monoclinic Ca3Cu4Si2 (space group No. 12), neutral antisite Si on the Cu sublattice (next to 2 Cu and 1 Si), 27-site supercell by r²SCAN -> mean outward shift of the defect site's first shell of neighbours -0.061 Å, largest shift of a host atom 0.096 Å
Ti3IrCo2 (space group P4/mmm), (110) surface, 8.3 Å film by GGA-PBEsol -> surface energy 2.06 J/m²
trigonal MgZn5S3Te3 (space group No. 156), P on the S site (next to 4 Zn), site fraction 1/9 by LDA (remark: doubtful: it includes the strain energy of another functional's geometry) -> substitution energy 1.89 eV
orthorhombic BaSrSi (space group No. 62) by evGW@r²SCAN (remark: doubtful: the gap is so narrow that the bands may be crossed or inverted) -> calculated band gap 0.14 eV
trigonal BeZn2Te3 (space group No. 156) by GGA-PBEsol -> volume 25.9 Å³ per atom
rhombohedral V2RhC (11-20) surface (space group No. 160), t_film = 5.7 Å by GGA-PBEsol -> work function 4.20 eV
tetragonal TaNb5W4Mo2 (space group No. 107) by MACE-MPA-0 (machine-learned potential) -> volume 17.0 Å³ per atom
orthorhombic TaNbNi (100) surface (space group No. 70), t_film = 3.8 Å by r²SCAN -> surface energy 2.74 J/m²
monoclinic ordered MgSe0.2S0.6Te0.2 (space group No. 8) by r²SCAN -> hole mass (harmonic mean over directions) 0.869 m_e, energy of mixing from Mg5Se4Te and Mg5S4Te in the I4/m structure 4.263 meV/atom
dihafnium silicide (Hf2Si), (100) film, ≈10 Å thick, Hf → Nb substitution at the outermost Hf sites by LDA -> density of states within about 0.2 eV of the Fermi level 0.969 states/eV per atom
triclinic NaLaS2O8 (space group No. 2), Eu on the La site, site fraction 1/4 by HISS -> calculated gap between filled and empty levels 3.920 eV, net spin moment of the cell 6 μB, largest spin moment on one atom 5.976 μB
CaMg5InGa (space group C2/c) by GGA-PBEsol (remark: doubtful: the k-mesh, or the interpolation on it, may be too coarse) -> lattice constant a 9.629 Å, lattice constant b 11.31 Å, lattice constant c 7.421 Å, β of the conventional cell 112.9 °
Nb4GaSb2 (space group I4/mcm), (101) surface, 6.7 Å film by HISS -> calculated band gap 0.00 eV
orthorhombic Mn4Co3CuZn8 (space group No. 69) by SevenNet-0 (machine-learned potential) -> formation energy 0.02 eV per atom
rock salt tin monoselenide by LAK (remark: doubtful: the k-points may have missed a band edge, or a crossing of bands) -> calculated gap between filled and empty levels 0.105 eV
tetragonal Ni9GeSb2 (space group No. 123) by LDA -> density of states within about 0.4 eV of the Fermi level 0.689 states/eV per atom
Pb2SnSSe2 (space group Imm2), (100) surface, 6.3 Å film by N12 (remark: doubtful: it includes the strain energy of another functional's geometry) -> surface energy 0.43 J/m²
C40 niobium disilicide (11-20) surface (space group No. 181), t_film = 4.0 Å by GGA-PBEsol -> work function 4.38 eV [measured: NbSi2 (P6222): work function = 4.18 eV (298 K)]
ScAlO3 (space group P21/m), (010) surface, 6.5 Å film by r²SCAN -> surface energy 1.61 J/m²
monoclinic Ir2Ni8Zn (001) surface (space group No. 12), t_film = 10.9 Å by r²SCAN -> work function 4.68 eV
tetragonal LaIrSiN (space group No. 129) by BEEF-vdW -> density of states within about 0.4 eV of the Fermi level 0.344 states/eV per atom
tetragonal STO, Ru on the Ti site, site fraction 1/8 by HSE (remark: doubtful: it includes the strain energy of another functional's geometry) -> substitution energy 6.93 eV
YPd4P2 (space group C2/m), Ag substituting for Pd (site 2 of 2), 1 in 16 by r²SCAN -> density of states within about 0.4 eV of the Fermi level 0.371 states/eV per atom
RuPdAs (space group F-43m), P substituting for As, 1 in 16 by HSE -> density of states within about 0.4 eV of the Fermi level 0.351 states/eV per atom
BaLaAu2Sn2 (space group P-3m1) by GGA-PBEsol (remark: without LO-TO splitting) -> highest zone-center phonon frequency 156 cm⁻¹
SrCaNb2O6 (space group I-42m) by vdW-DF-C09 -> density of states within about 0.2 eV of the Fermi level 0.281 states/eV per atom
hexagonal platinum ditelluride (PtTe2) (space group No. 186) by r²SCAN+rVV10 -> density of states within about 0.2 eV of the Fermi level 0.315 states/eV per atom
hexagonal MnRhAs (11-20) surface (space group No. 186), t_film = 4.0 Å by HSE -> net magnetic moment 1.49 μB per atom
rhombohedral Fe4Co3Ni9 (space group No. 166), Mo on the Fe site (next to 3 Co and 9 Ni), 8.33% Mo-doped by GGA-PBEsol -> density of states within about 0.4 eV of the Fermi level 0.875 states/eV per atom, spin polarisation near the Fermi level -42.12 %, net spin moment of the cell 58.69 μB, largest spin moment on one atom 2.884 μB
tetragonal Rh5Ni2 (space group No. 139), neutral Rh-site vacancy (site 3 of 3), 35-atom supercell, Ni-rich conditions by GGA-PBEsol -> formation energy 2.05 eV
Lu6WO12 (space group R-3), S substituting for O (next to 4 Lu), 4.17% S by HSE -> calculated widest gap near the Fermi level 3.392 eV, calculated gap between filled and empty levels 3.392 eV
Fe4Zn3, (001) film, ≈10-Å-thick layer, film plane {100} in the underlying cubic frame by HSE -> net magnetic moment 1.49 μB per atom